First-principles data

PET-OMAD-S (machine-learned potential) run on GeGa4Te7 in P-3m1 (remark: doubtful: it includes the strain energy of another functional's geometry) finished: formation energy = -0.17 eV per atom
MACE-MPA-0 (machine-learned potential) run on LiBS2 in I-42d finished: formation energy = -0.82 eV per atom
LDA run on TiMoNi2Si2 in Pmc21 (remark: doubtful: it includes the strain energy of another functional's geometry) finished: formation energy = -0.76 eV per atom
PET-OMat-S (machine-learned potential) run on Ni2GeSi in Cm finished: formation energy = -0.37 eV per atom
r2SCAN run on GeZn6O7 in C2/m (remark: doubtful: it includes the strain energy of another functional's geometry) finished: formation energy = -1.35 eV per atom
PET-MAD-S 1.6+D3(BJ) (machine-learned potential) run on NaAgSe in P4/nmm finished: formation energy = -0.67 eV per atom
PBE run on InGaSeTe in Ima2 finished: formation energy = -0.39 eV per atom
PBE run on Pt6ZnSn in P4/mmm finished: formation energy = -0.35 eV per atom